Computed values

BN (P-6m2), sheet, 3 layers; LDA; electron affinity χ 1.76 eV [measured: BN (cubic, F-43m): electron affinity -0.3 eV]
tetragonal SnCO4(100) surface (No. 82), 9.7 Å film; r2SCAN; electron affinity χ 6.23 eV
Mn3Si (Fm-3m), neutral Mn vacancy (next to 4 Mn and 4 Si), 32-atom cell, Si-rich; PBEsol (remark: doubtful); defect formation enthalpy ΔH_f 0.89 eV
orthorhombic Pd6Au3In2Bi (No. 69), Mg-on-Au substitution (next to 4 Bi and 8 Pd), 1 in 6; PBE; electronic DOS in a window of about ±0.4 eV centered on the Fermi energy 0.393 states/eV per atom
TlBiTe2, (11-20) film, about 11 Å thick, with Sb for the outermost Bi; r2SCAN+rVV10; IP 4.52 eV
monoclinic NiPtAs4 (No. 14), Ge-on-As substitution (next to 1 As, 2 Ni and 1 Pt), 1 in 16; PBEsol; substitution energy E_sub 0.39 eV
indium monophosphide, Sb-on-P substitution, 1 in 16; PBE; a 5.992 Å; ⟨d_NN⟩ (dopant site, 4-fold coordination) 2.783 Å; relative change in volume per atom 1.673 %
orthorhombic ordered Al0.25In0.75P0.25As0.5Sb0.25 (No. 38); r2SCAN; volumetric mass density 6.198 g cm⁻³; mean distance to the closest neighbouring atom 2.705 Å; a 3.930 Å; b lattice parameter 8.125 Å; c 11.31 Å; average distance between In and its 6 nearest neighbours 2.875 Å
HfNiSi (F-43m); PBEsol; elastic modulus C44 93.66 GPa; VRH Poisson's ratio 0.264; longitudinal acoustic velocity (polycrystalline average) 5.603 km/s; isotropic aggregate V_S 3.173 km/s; θ_D from the mean sound velocity 419.4 K
rhombohedral Lu2Zn17 (No. 166), Cd-on-Zn substitution (10-fold site), 1 in 34; PBEsol; substitution energy E_sub 0.73 eV
orthorhombic Cs2SnBr2I4(110) surface (No. 44), 20.6 Å film; PBE; surface formation energy 0.04 J/m2
monoclinic ordered Hf1.5Zr1.5CN2 (No. 6); PET-OMat-S (machine-learned potential); average volume per atom 12.2 Å3/atom